Computed values

DFT (LDA) gives ordered PdAl0.5Ga0.5 (space group P4/mmm, #123) (1/1 superlattice) a bulk modulus K of 178 GPa.

DFT-r2SCAN gives MnCaO2 (space group Pmmn, #59) (4/4 superlattice) (remark: not the ground state) a mean nearest-neighbour (NN) distance of manganese for a coordination number of 6 of 2.268 Å.

DFT-PBEsol gives CaSeO4 (space group I41/a) a hole conductivity effective mass (directional harmonic mean) of 5.894 mₑ.

HSE12 gives CoPdSi2 (space group P21/m) (1 + 1 superlattice) a density of states within about 0.4 eV of the Fermi energy of 0.119 states/eV per atom.

DFT-PBEsol predicts that AlTiB4 (space group P6/mmm, #191) (2/2 superlattice) has a volume of 8.4 Å^3/atom.

DFT (LDA) predicts that W2VSi3C6 (space group P3m1, #156) has a calculated VBM–CBM gap of 0.00 eV.

DFT-r2SCAN gives MoSi2-type AlAu2 (space group I4/mmm, #139) an a of 3.344 Å, a unit-cell edge length c of 8.792 Å, a mass density of 14.22 g/cc, an average nearest-neighbor distance ⟨d_NN⟩ of 2.735 Å and a mean nearest-neighbour (NN) distance of gold for a coordination number of 14 of 2.973 Å.

PET-OMat-S (machine-learned potential) predicts that Al2ZnAg2Cu2Mn (space group P4mm, #99) (1/1 superlattice) has a ΔH_f of -0.08 eV per atom.